Calculations on an adlayer of EtCp on Ir(100) (1.19 nm² cell) with r2SCAN+rVV10//rev-vdW-DF2 (remark: not checked against measurements; a forced packing, past saturation) yield an average formation energy per adsorbate at a coverage of 4.2 nm⁻², relative to gas-phase CH<sub>4</sub> and H<sub>2</sub> of 6.21 eV.
Calculations on a surface O atom (bonded to H and 2 Zn; accepting an H bond from O; 0.2 Å above the adsorbate-free surface's top heavy atom; one of 2 alike) beside reacted AlCl3 (split into AlCl2 (on O and Zn) and Cl (on Zn)) on hydroxyl-terminated wurtzite ZnO(0001) with bridging OH at a surface density of 5.6 nm⁻² (surface concentration Γ = 0.92 nm⁻²) with r2SCAN ΔSCF on r2SCAN+rVV10 geometries (remark: its lab check passed, but had no case like this; the slab has an unscreened polarization field; the slab's own field lowers the top's lines by roughly 0.2 eV against the substrate's; other products may be lower) yield an O 1s BE (vs. E<sub>vac</sub> of the adsorbate-free surface, one-point calibration to experiment) of 534.38 eV, a XPS chemical shift of O 1s from the substrate component of 1.11 eV and an O 1s BE shift from the substrate line (initial-state part only) of 0.06 eV.
With PBEsol on HSE06 geometries, we obtain for Sn on In's site next to Zn on In's site in bixbyite In2O3 in Ia-3 (charge +1, spin 1/2, on the In site with 6 O at a mean 2.19 Å and the In site with 6 O at a mean 2.19 Å, about C1 symmetry, nucleus: In with 6 O at 2.12 to 2.26 Å, 2.26 Å from the atom with the most spin) (remark: a lower, rearranged state exists; the isotropic part lacks core polarization) an isotropic part of the ¹¹⁵In hyperfine interaction of -58.0 MHz and an anisotropic ¹¹⁵In hyperfine interaction constant b (A∥ = a + 2b) of -1.88 MHz.
Calculations on one additional Rh atom in an amorphous SiO<sub>2</sub> network carrying one OH group per six Si atoms (charge state q = +2, electron chemical potential at midgap, average over the cells' most stable sites) with DD-PBE0 on r2SCAN geometries (remark: not checked against measurements; the glass is a bond-switching model) yield a solution energy relative to a free rhodium atom of -0.98 eV.
Calculations on AlAs (F-43m) with Si on 1.56% of the Al sites (3.4×10²⁰ cm⁻³) (periodic array of neutral dopants, at the undoped r2SCAN lattice, no spin-orbit coupling) with HSE06 on r2SCAN geometries (remark: not checked against measurements) yield a v<sub>doped</sub>/v<sub>undoped</sub> (band velocity at the Fermi surface, supercell folding corrected) of 0.97, a band-unfolding weight on the Fermi surface of 94 %, a Si character of the band at the Fermi surface of 5.1 % and a site-projected band weight at the Fermi surface (replaced atom, before doping) of 0.9 %.
Calculations on gaseous SbCl2(NEt2) (name: dichloro(diethylamido)antimony) with CCSD(T)//ωB97X-D3(BJ) (remark: not checked against measurements; the ion is at best metastable) yield an adiabatic ionisation energy of 8.05 eV.
With HSE06-D3(BJ)//r2SCAN+rVV10, we obtain for the etch step (*Si)GeCl3 + *Ge-Cl → *Si + *Ge + GeCl4(g) (GeCl4 leaving, with a neighbour's Cl; once the site has reacted with 2 Cl2) on dimerized Si<sub>0.5</sub>Ge<sub>0.5</sub>(100)-(2×1) with all dimer atoms singly capped by chlorine (at the Ge that starts bonded to Cl at 2.18, Cl at 2.18, Cl at 2.19, Cl at 2.78 and Si at 2.53 Å, whose 2.53 Å bond breaks, 1.22 nm² cell) (remark: r2SCAN+rVV10 missed its lab check on barriers; a higher saddle may lie on the way; includes the strain of a crowded layer; one random arrangement of the alloy; the saddle covers only a later part of the step) an activation energy relative to the start of the reaction path of 0.32 eV and an overall reaction barrier, taken as the greatest climb from any state to a later one on the energy profile including desorption of 0.38 eV.
Calculations on H_i in a-In-W-Zn-O (In:W:Zn = 3:1:2) (charge: -1, H–In bond: 1.73 Å, nearest O to H: 2.46 Å) with DFT (r2SCAN) (remark: a learned potential made the glass; this method's wavenumbers just missed their lab check) yield a highest-frequency H vibrational mode (harmonic) of 1796 cm-1 and a q<sub>Bader</sub>(H) of -0.39 e.
With HISS, we obtain for O vacancy decorated with 2 H atoms near the amorphous SiO<sub>2</sub>/amorphous InGaZnO<sub>4</sub> interface (a-InGaZnO<sub>4</sub> side of interface 2, d = 3.1 Å) (remark: one site in one model; a lower structure may be missing; not checked against measurements) a binding energy of 2 H relative to free atoms (positive = bound), in charge state +2 before and after of 5.73 eV.
Calculations on the band of the symmetric C-H stretch of CH3 bonded to Si (3 modes per cell) at the reacting site after the step N-H* + SiMe3(NMe2) → N-SiMe3* + HNMe2 on NH<sub>2</sub>/NH-terminated β-Si<sub>3</sub>N<sub>4</sub>(10-10) (4.5 NH<sub>2</sub> nm⁻², 4.5 NH nm⁻²) (supercell cross-section 1.3 nm²) with r2SCAN+rVV10 (remark: such values missed their lab check in r2SCAN+rVV10; the product may have lower forms) yield a harmonic frequency ω of the band's lowest-frequency mode of 3001 cm-1, a harmonic vibrational frequency of the band's highest mode of 3014 cm-1, a harmonic vibrational wavenumber for light polarised along the surface normal of 3012 cm-1 and a harmonic frequency for in-plane polarization of 3005 cm-1.
Calculations on an O atom (bonded to 1 In, 1 Ga and 1 Zn; 3.05 Å from the defect) at an O vacancy holding one H (charge +1; as H on metal; the missing O was bonded to 2 In and 1 Ga; nearest metals Ga at 1.9 Å, In at 2.3 Å, In at 2.3 Å, Zn at 3.0 Å and In at 3.7 Å) in amorphous In-Ga-Zn oxide (In:Ga:Zn = 1:2:1) with HSE06 on r2SCAN geometries (remark: such values missed their lab check; a learned potential made the glass) yield an oxygen-17 quadrupolar coupling C_Q of 5.65 MHz.
Calculations on the reaction AlFI2* → AlFI* + I* on Al-terminated D023-ZrAl3(110) with optB88-vdW//rev-vdW-DF2 (remark: the same calculation in rev-vdW-DF2 missed its lab check) yield a barrier height from the adsorbed reactant to the transition state of 0.09 eV and an energy of the activated complex relative to the reactant in the gas phase of -2.51 eV.
With r2SCAN on HSE06 geometries, we obtain for a Fe dopant on an Y site in C-type Y<sub>2</sub>O<sub>3</sub> (charge +2, spin 3/2, on the Y site with 6 O at a mean 2.28 Å, about S6 symmetry, nucleus: Y with 6 O at 2.21 to 2.42 Å, 3.47 Å from the atom with the most spin, mean of 6 alike) a N↑ − N↓ in the atom's Voronoi cell of 0.004 electrons.
Calculations on the band of the bend of OH bonded to Si (mixed with the Si-O stretch of OH bonded to Si; motion of the slab's own bonds; 2 modes per cell) at the reacting site before the step O-H* + Mo(NtBu)2(NMe2)2 → O-Mo(NtBu)2(NMe2)* + HNMe2 on α-cristobalite SiO2(101) with 4.9 single silanols per nm² (1.6 nm² cell) with r2SCAN+rVV10 yield a share of the assigned vibration in the band of 60 %.
With r2SCAN+rVV10, we obtain for the band of the bend of OH bonded to Ga (the higher in wavenumber of 2 such; one mode per cell) at the reacting site after the step O-H* + SiMe3(NMe2) → O-SiMe3* + HNMe2 on GaAs(110) with OH and H coadsorbed one per site on all first-layer Ga and As atoms respectively (supercell cross-section 1.4 nm²) (remark: not checked against measurements; the product may have lower forms) an I<sub>IR</sub> per cell (E ⊥ surface) of 9.4 km/mol.
Calculations on an O atom (bonded to 3 In; 3.00 Å from the defect) at an O vacancy with one H 3.7 Å away (charge -1; as H on metal; the missing O was bonded to 2 In and 1 Ga; the metals nearest to the vacant site are In at 2.0 Å, In at 2.0 Å, In at 3.4 Å, In at 3.4 Å and In at 3.5 Å) in amorphous In-Ga-O with In:Ga = 3:1 with DFT (r2SCAN) (remark: not checked against measurements; a learned potential made the glass; metals trap two of the electrons, and in HSE06 such forms are almost never as stable as charge +1; without the cell's charged background, about 0.2 eV higher per unit of positive charge; with the core hole its sign may differ) yield an O 1s BE shift (initial state only) vs. mean O BE of the defect-free film of -0.12 eV and an O 1s binding energy shift without final-state effects, relative to the same atom in the absence of the defect of -0.02 eV.
With RPBE//rev-vdW-DF2, we obtain for the reaction SiH3Cl* → SiH3* + Cl* on Si-terminated tetragonal MoSi2(112) precovered with 3.6 (Cp) per nm² (cell cross-section 1.65 nm^2) (remark: the barrier may be too high, as the path starts above the reactants' lowest state; the layer rearranges into a higher form than its reference, and a lower one may exist; the search may have missed a lower arrangement of the layer) an energy of the activated complex relative to the reactant in the gas phase of 2.10 eV.
Calculations on tetragonal (P42/nmc) HfO<sub>2</sub>:Al with Al at a cation-site fraction of 12.5% and compensating V_O at an O-site fraction of 3.12% (coherent with the (001) plane of the polar phase at 0% biaxial strain, in its own most stable orientation, one SQS supercell (Hf<sub>28</sub>Al<sub>4</sub>O<sub>62</sub>)) with DFT (r2SCAN) (remark: the same calculation in r2SCAN+rVV10 missed its lab check; a more distorted form of the stress-free polar phase is lower; the tetragonal cell is distorted, and is tetragonal only on average) yield a ΔE relative to the polar Pca2_1 film of -40.0 meV per formula unit.
With PBE0-D3(BJ)//ωB97X-D3(BJ), we obtain for the gas-phase reaction HfCp2Cl2 + cyclo[OSiH2OSiH2OSiH2] → Hf(OSiH2OSiH2OSiH2(cyclo[CHCHCHCHCH]))CpCl2 (second reactant: a molecular model of a siloxane ring of three Si; surface modeled: silica) (remark: not checked against measurements; another of the model's groups binds in the highest saddle, which may lie too low) an enthalpic barrier at 298 K from infinitely separated reactants along the singlet reaction path of 137.6 kJ mol⁻¹.
Calculations on Rh at the coincidence interface of Cu(111) with N-terminated TiN(111) (one solute atom per 0.66 nm², matched at 4:3 surface cells, rotated by 30°, TiN strained by -2.4% and -2.4%) with RPBE (remark: not checked against measurements; an idealized interface, with no sites tried inside the TiN) yield a min E<sub>seg</sub> vs. substitutional solute in bulk Cu (E<sub>seg</sub> < 0: segregation favored) of 0.00 eV.
Calculations on an O atom (bonded to 3 Ga; 3.91 Å from the defect) at an O vacancy (charge +2; the missing O was bonded to 3 Ga; nearest metals Ga at 1.8 Å, Ga at 2.3 Å, Ga at 2.4 Å, Ga at 2.5 Å and In at 3.5 Å) in amorphous In-Ga-O with In:Ga = 1:5 with DFT (r2SCAN) (remark: not checked against measurements; a learned potential made the glass; without the cell's charged background, about 0.2 eV higher per unit of positive charge; with the core hole its sign may differ) yield an O 1s BE shift (initial state only) vs. mean O BE of the defect-free film of 0.32 eV and an O 1s binding energy shift without final-state effects, relative to the same atom in the absence of the defect of 0.01 eV.
Calculations on aqueous-phase rupture of the Si–O linkage by the HF/H<sub>3</sub>O⁺ pair in titanium silicate modeled as the cluster SiF<sub>3</sub>-OTi(OH)<sub>3</sub> (3 extra explicit H2O, [preassociated etchant] = 1 M, associative alternative to the lowest-energy path found) with ωB97M-V/SMD//B3LYP-D4 (remark: this method missed its lab check; the metal has fewer neighbors than in many solids, so may react far more easily than its film; the metal may hold too few waters; forms with a further bridge, which can be much lower, were left out) yield a Gibbs free energy barrier at 25 °C (largest rise from the reactants or any preceding minimum) of 32.7 kJ mol⁻¹.
Calculations on Na on Ga's site at the perfect basal screw dislocation in GaN in P63mc (Burgers vector 1/3⟨11-20⟩, line along ⟨11-20⟩, core structure: shuffle set, in the middle of a six-membered ring, one defect per 12.7 Å of line) with HSE06 on r2SCAN geometries (remark: not checked against measurements) yield an ε(-1/-2) − E<sub>VBM</sub> in the bulk of 1.12 eV.
With DFT (r2SCAN), we obtain for Mg on Ti's site next to a vacancy of O in tetragonal SrTiO3 in I4/mcm (charge 0, on the O site with 2 Ti at 1.96 Å and 4 Sr at 2.76 Å) (remark: such values missed their lab check) an initial-state O 1s core-level binding-energy shift relative to the perfect crystal, averaged over 3 atoms 2.1 Å from the defect center of -0.22 eV, a defect-induced change in the 1s binding energy of one oxygen atom 2.2 Å from the center of the defect (initial-state model, relative to the perfect crystal) of -0.23 eV, a defect-induced change in the 1s binding energy of one oxygen atom 3.0 Å from the center of the defect (initial-state model, relative to the perfect crystal) of -0.21 eV, an initial-state O 1s core-level binding-energy shift relative to the perfect crystal, averaged over 3 atoms 3.3 Å from the defect center of 0.12 eV, a defect-induced change in the 1s binding energy of one oxygen atom 3.4 Å from the center of the defect (initial-state model, relative to the perfect crystal) of 0.06 eV and a defect-induced change in the 1s binding energy of one oxygen atom 4.9 Å from the center of the defect (initial-state model, relative to the perfect crystal) of 0.73 eV.
With DFT (r2SCAN), we obtain for a Zn atom (bonded to 5 O; 3.20 Å from the defect) at interstitial H (charge -1; as H on metal; nearest metals Zn at 1.6 Å, Zn at 1.8 Å, Zn at 3.0 Å, Zn at 3.0 Å and Zn at 3.2 Å) in amorphous Ga-Zn-O with Ga:Zn = 1:5 (remark: not checked against measurements; a learned potential made the glass; usually not the lowest form at this charge; without the cell's charged background, about 0.2 eV higher per unit of positive charge; with the core hole its sign may differ) a Zn 1s BE shift (initial state only) vs. mean Zn BE of the defect-free film of -0.20 eV and a Zn 1s binding energy shift without final-state effects, relative to the same atom in the absence of the defect of -0.08 eV.
Calculations on a C atom (bonded to 3 H and N; one of 3 alike) of intact adsorbed AlH3(NMe3) on H/Ru(0001) (1 ML, fcc hollow) (surface concentration Γ = 0.99 nm⁻²) with r2SCAN ΔSCF on r2SCAN+rVV10 geometries (remark: its lab check passed, but had no case like this; the hole is probably overscreened in this small cell; a charge-transfer final state, so the main line may lie higher) yield a C 1s BE (vs. E<sub>F</sub>, one-point calibration to experiment) of 287.08 eV.
Calculations on the gas-phase abstraction Cu(P(CH3)3)Cp + NH2 → Cu(P(CH2)(CH3)2)Cp + NH3 with transition-state theory with Eckart tunneling on PW6B95-D3(BJ)//ωB97X-D3(BJ) (remark: not checked against measurements; overstated, as the saddle lies below the reactants) yield a log10 of the high-pressure-limit rate constant (cm³ molecule⁻¹ s⁻¹) at 100 °C of -12.4, a log10 of the high-pressure-limit rate constant (cm³ molecule⁻¹ s⁻¹) at 200 °C of -12.7, a log10 of the high-pressure-limit rate constant (cm³ molecule⁻¹ s⁻¹) at 300 °C of -12.8 and a log10 of the high-pressure-limit rate constant (cm³ molecule⁻¹ s⁻¹) at 400 °C of -12.9.
With hybrid DFT (HSE06), we obtain for O interstitial near the amorphous Al<sub>2</sub>O<sub>3</sub>/amorphous InGaZn<sub>4</sub>O<sub>7</sub> interface (0.1 Å inside a-Al<sub>2</sub>O<sub>3</sub> from interface 1, coordinated by 2 O (q = +2) or by 2 Al and 3 Zn (q = -2)) (remark: one site in one model; a metastable level; the defect moves or rebonds away from this site; not converged with the cell's size; this method missed its lab check; includes rebonding) a total mass-weighted displacement, 0/-1 of 8.6 amu^½ Å.
Calculations on an O atom (bonded to 1 In and 2 Ga; 3.03 Å from the defect) at an O vacancy (charge +2; the missing O was bonded to 1 In and 2 Ga; nearest metals In at 2.2 Å, Ga at 2.4 Å, Ga at 2.8 Å, In at 2.9 Å and In at 3.4 Å) in amorphous In-Ga-O with In:Ga = 1:1 with DFT (r2SCAN) (remark: not checked against measurements; a learned potential made the glass; includes a lasting rearrangement of the glass; without the cell's charged background, about 0.2 eV higher per unit of positive charge; with the core hole its sign may differ) yield an O 1s BE shift (initial state only) vs. mean O BE of the defect-free film of -0.31 eV and an O 1s binding energy shift without final-state effects, relative to the same atom in the absence of the defect of 0.17 eV.
Calculations on a Zn atom (neighbours O at 1.87, 1.92 and 1.93 Å; nearest metal Ga at 3.01 Å; 2.61 Å from the defect) at an O vacancy (charge +2; the missing O was bonded to 2 Ga and 1 Zn; nearest metals Zn at 2.6 Å, Zn at 3.0 Å, Ga at 3.1 Å, Ga at 3.2 Å and Ga at 3.6 Å) in amorphous Ga-Zn-O with Ga:Zn = 2:1 with DFT (r2SCAN) (remark: such values missed their lab check; a learned potential made the glass) yield a C_Q(⁶⁷Zn) of 53.2 MHz and an EFG tensor asymmetry of 0.16.
Calculations on wurtzite-structure GaN containing 25 at.% strontium and 25 at.% zirconium relative to total cations (zero stress, one Ga<sub>24</sub>Sr<sub>12</sub>Zr<sub>12</sub>N<sub>48</sub> SQS supercell, best unconstrained minimum-energy path found for switching 48 f.u.) with DFT-PBEsol (remark: not checked against measurements) yield a ferroelectric switching barrier of 24.6 meV per formula unit.
Calculations on a Cl atom (bonded to 2 F, and to O of the surface) of intact adsorbed ClF3 on amorphous HfO2 with 6.7 F per nm² (coverage 0.84 per nm²) with r2SCAN ΔSCF on r2SCAN+rVV10 geometries (remark: not checked against measurements; one small patch, and a learned potential made the glass; the surface is metastable, as it has a lower form; partly dissociated, with a bond stretched by over 18%; at best metastable, as a reacted form is lower; less sure, as electrons probably drifted into a level that the hole pulls down) yield a Cl 2p3/2 binding energy shift relative to Cl bonded to 3 F in gas-phase ClF<sub>3</sub> of -3.10 eV and a Cl 2p3/2 BE shift due to final-state effects, referenced to Cl with 3 bonded F neighbors in ClF<sub>3</sub> vapor of -2.54 eV.